Simulation summary

Calculations on Ni2Al (Pnma) with r2SCAN yield a calculated band gap of 0.00 eV. With HISS+SOC, we obtain for C6ClI2N3O6 (C2) a calculated band gap of 3.37 eV. Calculations on Sn2Pb3Si3 (Amm2) with LAK yield a calculated band gap of 0.00 eV. With r2SCAN+D3(BJ), we obtain for Mg4BC (P3m1) a calculated band gap of 0.00 eV. Calculations on BaMn2F6 (P-31m) (on the lattice of SrMn2F6) with PBEsol (remark: doubtful) yield a calculated band gap of 1.85 eV. Calculations on OF2 (Pnma) (at 8 GPa) with HSEsol yield a calculated band gap of 4.75 eV. Calculations on Ge3Si2C (Cm) (at 12 GPa) with HSE06 yield a calculated band gap of 0.00 eV. Calculations on C4Cl4S3 (P-1) (at 4.5 GPa) with rVV10 yield a calculated band gap of 1.21 eV. With HSE06, we obtain for MgMo5Se8 (F-43m) a calculated band gap of 0.84 eV. Measurements on ZrO2 (P42/nmc) find a band gap of 5.8 eV (tetragonal). With PBEsol, we obtain for ZrO2 (P42/nmc) a calculated band gap of 3.98 eV. With CAM-B3LYP, we obtain for Sr2ZrO2S2 (I4/mmm) a calculated band gap of 6.42 eV. With r2SCAN, we obtain for Zr2W3TiC6 (P4mm) (-1% biaxial strain in the (100) plane) a calculated band gap of 0.00 eV. With r2SCAN, we obtain for GaVO4 (P2/c) (on the lattice of GaTaO4) a calculated band gap of 1.73 eV. With r2SCAN, we obtain for Cu2SbSn (Cmmm) a calculated band gap of 0.00 eV. With r2SCAN+rVV10, we obtain for Al8Ge (I4/mmm) a calculated band gap of 0.00 eV. Calculations on Cs2AgRhF6 (Fm-3m) with DD-r2SCANH yield a calculated band gap of 5.73 eV. With r2SCAN0, we obtain for CO2 (Pnma) (started as Pnma) a calculated band gap of 9.49 eV. Calculations on Ti6PdSe2 (P-62m) (on the lattice of Zr6PdSe2) with PBEsol yield a calculated band gap of 0.00 eV. With r2SCAN, we obtain for ScIn2SiO2 (C2/c) (at 1 GPa) a calculated band gap of 0.00 eV. In the lab, CdGeAs2 (I-42d) shows a band gap of 0.52 eV (298 K). Calculations on chalcopyrite CdGeAs2 with MS1 yield a calculated band gap of 0.00 eV. With PBEsol+D3, we obtain for C38H22 (P21/c) a calculated band gap of 1.29 eV. Calculations on Mg4Mo3WN8 (Imm2) (-1% biaxial strain in the (001) plane) with GW (G₀W₀@r2SCAN) yield a calculated band gap of 1.21 eV. With HSE06, we obtain for LaGaN2 (P3121) (-3.6% uniaxial strain along [0001], other dimensions held) a calculated band gap of 4.06 eV. Calculations on InB3P3As (Cm) (at 6 GPa) with r2SCAN+rVV10 yield a calculated band gap of 0.00 eV. With HSE06, we obtain for PbSnSe3 (Amm2) (remark: doubtful: the cells may differ in a second way, such as a distortion that only some of them made, so their differences needn't come from the stated change) a calculated band gap of 0.00 eV. With B1WC, we obtain for C6H18AlCl3N2 (Pnma) a calculated band gap of 7.31 eV. Calculations on Rb2AgRuF6 (Fm-3m) (on the lattice of Rb2KRuF6) with PBEsol yield a calculated band gap of 0.00 eV. Calculations on Ta2Ti2BiSb (I4mm) with N12 (remark: doubtful: it relaxed to a cell whose proportions differ from the given one's by over 8%) yield a calculated band gap of 0.00 eV. With HSE06, we obtain for CdZn5Se4Te2 (P31m) (-1.6% biaxial strain in the (0001) plane) a calculated band gap of 1.90 eV. With r2SCAN+D3(BJ), we obtain for LaHgSbS (R-3m) a calculated band gap of 0.00 eV. With OFR2, we obtain for Ca2ScBiSn2O9 (Cmmm) a calculated band gap of 2.18 eV. Calculations on CoPtAgCu (Pmm2) (on the lattice of CoNiAgCu) with r2SCAN yield a calculated band gap of 0.00 eV.